amorphous mixed oxide of indium, gallium and zinc in the atomic proportions 4:1:1, Ga atom (bonded to 4 O; 2.99 Å from the defect) at interstitial H (charge +1; as a hydroxyl; nearest metals In at 2.4 Å, In at 2.8 Å, In at 2.8 Å, In at 2.9 Å and Ga at 3.0 Å) by LAK on r2SCAN geometries (remark: such values missed their lab check; a learned potential made the glass) => NQCC C_Q for Ga-71 -18.1 MHz
amorphous InGaZnO4 generated with a cooling rate of 3 K/ps, O atom (bonded to 2 Ga and 1 Zn at 1.84 to 1.98 Å), sample 3, generated by quenching, no defect introduced by r2SCAN with semicore states (remark: such values missed their lab check; a learned potential made the glass) => ¹⁷O quadrupole coupling constant (C_Q) 4.71 MHz
Ti (titanium) (#194), Ti-site Os at an ⟨a⟩ edge dislocation of the prismatic slip system, slip vector 1/3⟨11-20⟩, slip plane (1-100), dislocation line parallel to [0001], linear defect density 1 per 9.2 Å by DFT-PBEsol (remark: the same calculation in r2SCAN missed its lab check in other metals) => dislocation binding energy Eb (Eb > 0 means attraction) 1.04 eV
gaseous AlF(NH2)2, name: diamidofluoroaluminium by binary-encounter-Bethe (BEB) theory on Hartree-Fock orbitals with an ωB97M-V threshold (remark: not checked against measurements) => total cross section for ionization by electron impact at 10 eV 0.0226 Å², total cross section for ionization by electron impact at 12 eV 0.328 Å², total cross section for ionization by electron impact at 15 eV 0.963 Å², total cross section for ionization by electron impact at 20 eV 2.49 Å², total cross section for ionization by electron impact at 30 eV 5.10 Å², total cross section for ionization by electron impact at 50 eV 7.52 Å²
OH-terminated amorphous SiO2 (4.1 OH nm⁻²), reaction O-H* + MoOF4 → O-MoOF3* + HF at a full inhibitor layer of (dimethylamino)trimethylsilane (bound by SiMe3(NMe2) + H* → SiC3H9* + C2H7N; 2.8 per nm²), 1.45 nm² supercell, gas pressure 10 Pa by transition-state theory on optB88-vdW//r2SCAN+rVV10 (remark: not checked against measurements; an unconfirmed saddle; one patch of a glass that a learned potential made; the slab has a lower form; with estimated vibrations) => log10 of the net rate per site in s⁻¹ at 250 °C, for this reaction in the absence of competing ones -10.2, log10 of the net rate per site in s⁻¹ at 400 °C, for this reaction in the absence of competing ones -8.2, log10 of the net rate per site in s⁻¹ at 550 °C, for this reaction in the absence of competing ones -6.9
the gas-phase dissociative electron attachment e⁻ + IrCl(CO) → Ir(CO)⁻ + Cl by r2SCAN-D4//ωB97X-D3(BJ) (remark: not checked against measurements; includes a large, rough spin-orbit shift) => thermochemical threshold Eth(0 K) 2.25 eV
NiAl (Pm-3m), free-standing 0.61 nm thick (110) film, 3 atomic layers, with 8.6 O atoms/nm² adsorbed in an ordered layer on the top face by DFT-r2SCAN (remark: not checked against measurements) => E_ads per O atom (vs. ½ O2, negative = exothermic, ZPE excluded) -3.72 eV
formation of [Ru(NH3)4(H2O)2]³⁺ from [Ru(NH3)3(H2O)3]³⁺ and NH3 in water with loss of H2O by r2SCAN-D4/SMD//B3LYP-D4 with no outer waters (remark: the same calculation in ωB97M-V/SMD missed its lab check; the method's mean absolute error on like measurements is 8.8 log units) => binding constant expressed as log10 K at 25 °C 10.4